Simulation summary

| Crystal | Case | Theory | Remark | Result |
|---|---|---|---|---|
| pristine Ru(0001) | reaction [C5H6O2]H* + HfCl4 → [C5H6O2]HfCl3* + HCl at a full inhibitor layer of acetylacetone (enol) (bound by Hacac → C5H7O2* + ½ H2; 2.5 per nm²), 1.57 nm² surface unit cell, gas-phase pressure of 10 Pa | transition-state theory on optB88-vdW//r²SCAN+rVV10 | not checked against measurements; with estimated vibrations | log10(r_net / s⁻¹) per site at 150 °C, competing reactions neglected -2.3; log10(r_net / s⁻¹) per site at 250 °C, competing reactions neglected -1.3; log10(r_net / s⁻¹) per site at 350 °C, competing reactions neglected -1.1 |
| amorphous SiO2 with 4.1 OH per 100 Å² of surface | reaction O-H* + IiPr → O* and (IiPr·H)* (IiPr = 1,3-diisopropylimidazol-2-ylidene), 1.45 nm² surface unit cell, gas-phase pressure of 10 Pa | transition-state theory on r²SCAN+rVV10 | this method missed its lab check on sticking probabilities; no saddle was found; one patch of a glass that a learned potential made; the product can fall back, so it assumes a further step that takes 1 s; the reference surface relaxed to a lower form; the slab has a lower form | log10(r_net / s⁻¹) per site at 150 °C, competing reactions neglected 4.3; log10(r_net / s⁻¹) per site at 250 °C, competing reactions neglected 4.3; log10(r_net / s⁻¹) per site at 350 °C, competing reactions neglected 3.6; log10(r_net / s⁻¹) per site at 450 °C, competing reactions neglected 1.1 |
| amorphous Al2O3 with 7.2 OH per 100 Å² of surface | reaction [C5H9O2]* + MoO2Cl2 → Cl* + [C5H9O2]MoO2Cl at a full inhibitor layer of pivalic acid (bound by tBuCOOH + OH* → C5H9O2* + H2O; 3.6 per nm²), less one molecule per cell,, 1.11 nm² surface unit cell, gas-phase pressure of 10 Pa | transition-state theory on ωB97M-V//r²SCAN+rVV10 | not checked against measurements; from a constrained structure, not a true saddle; one patch of a glass that a learned potential made; the products lie above the transition state; the slab has a lower form; with estimated vibrations | log10(r_net / s⁻¹) per site at 250 °C, competing reactions neglected -8.6; log10(r_net / s⁻¹) per site at 400 °C, competing reactions neglected -6.7; log10(r_net / s⁻¹) per site at 550 °C, competing reactions neglected -5.5 |
| a-Si3N4 with an areal density of 4.3 per nm² for NH2 and 4.3 per nm² for NH | reaction Ru(chd)(CO)3 → Ru(chd)(CO)2* + CO (Ru(chd)(CO)3 = tricarbonyl(1,3-cyclohexadiene)ruthenium) at a full inhibitor layer of butanal (bound by butanal → C4H8O*; 0.9 per nm²), 1.16 nm² surface unit cell, gas-phase pressure of 10 Pa | transition-state theory on HSE06-D3(BJ)//r²SCAN+rVV10 | not checked against measurements; an unconfirmed saddle; its edge-sharing tetrahedra may be unusually reactive; one patch of a glass that a learned potential made; the slab has a lower form; with estimated vibrations | log10(r_net / s⁻¹) per site at 150 °C, competing reactions neglected -11.4; log10(r_net / s⁻¹) per site at 250 °C, competing reactions neglected -9.5; log10(r_net / s⁻¹) per site at 350 °C, competing reactions neglected -8.1 |
| tungsten (110) surface with an ordered (2×1) oxygen adlayer in three-fold hollows at half-monolayer coverage | reaction Hf(NMe2)4 → C8H23HfN4* + H* (by C-H scission, on the surface's metal atoms; Hf(NMe2)4 = tetrakis(dimethylamido)hafnium), 1.13 nm² surface unit cell, gas-phase pressure of 10 Pa | transition-state theory on optB88-vdW//r²SCAN+rVV10 | r2SCAN+rVV10 missed its lab check on sticking probabilities; assumes that the H is carried off; the adsorbed molecule has a nearly broken bond; with estimated vibrations | log10(r_net / s⁻¹) per site at 150 °C, competing reactions neglected 4.1; log10(r_net / s⁻¹) per site at 250 °C, competing reactions neglected 4.1; log10(r_net / s⁻¹) per site at 350 °C, competing reactions neglected 4.0; log10(r_net / s⁻¹) per site at 450 °C, competing reactions neglected 4.0 |
| bare TiN(100) slab | reaction Ru(C6H6)(chd) → Ru(chd)* + C6H6* (Ru(C6H6)(chd) = (benzene)(1,3-cyclohexadiene)ruthenium) at a full inhibitor layer of acetylacetone (enol) (bound by Hacac → C5H7O2* + ½ H2; 3.4 per nm²), less one molecule per cell,, 1.78 nm² surface unit cell, gas-phase pressure of 10 Pa | transition-state theory on optB88-vdW//r²SCAN+rVV10 | not checked against measurements; a by-product's leaving isn't counted; from a constrained structure, not a true saddle; its electronic state is in doubt; the product can fall back, so it assumes a further step that takes 1 s; with estimated vibrations | log10(r_net / s⁻¹) per site at 150 °C, competing reactions neglected -15.9; log10(r_net / s⁻¹) per site at 250 °C, competing reactions neglected -15.3; log10(r_net / s⁻¹) per site at 350 °C, competing reactions neglected -14.9 |
| amorphous HfO2 with 6.7 OH per 100 Å² of surface | reaction [C5H13O2Si]* + Hf(MeCp)2Me(OMe) → Me* + [C5H13O2Si]Hf(MeCp)2(OMe)* (Hf(MeCp)2Me(OMe) = methoxo(methyl)bis(methylcyclopentadienyl)hafnium) at a full inhibitor layer of trimethoxy(propyl)silane (bound by Si(nPr)(OMe)3 + H* → SiC5H13O2* + CH4O; 2.5 per nm²), 1.19 nm² surface unit cell, gas-phase pressure of 10 Pa | transition-state theory on rev-vdW-DF2//r²SCAN+rVV10 | not checked against measurements; from a constrained structure, not a true saddle; one patch of a glass that a learned potential made; the final products' energy is unknown; with estimated vibrations | log10(r_net / s⁻¹) per site at 150 °C, competing reactions neglected -37.8; log10(r_net / s⁻¹) per site at 250 °C, competing reactions neglected -31.4; log10(r_net / s⁻¹) per site at 350 °C, competing reactions neglected -27.0 |
| pristine Mo(110) | reaction [C4H9S]* + Mo(NtBu)2(NMe2)2 → NMe2* + [C4H9S]Mo(NtBu)2(NMe2) (Mo(NtBu)2(NMe2)2 = bis(tert-butylimido)bis(dimethylamido)molybdenum) at a full inhibitor layer of butanethiol (bound by BuSH → C4H9S* + ½ H2; 5.9 per nm²), less one molecule per cell,, 1.54 nm² surface unit cell, gas-phase pressure of 10 Pa | transition-state theory on rev-vdW-DF2//r²SCAN+rVV10 | not checked against measurements; an inhibitor lifts off the surface, over an unknown barrier; from a constrained structure, not a true saddle; its electronic state is in doubt; the final products' energy is unknown; with estimated vibrations | log10(r_net / s⁻¹) per site at 150 °C, competing reactions neglected -73.4; log10(r_net / s⁻¹) per site at 250 °C, competing reactions neglected -60.6; log10(r_net / s⁻¹) per site at 350 °C, competing reactions neglected -51.9 |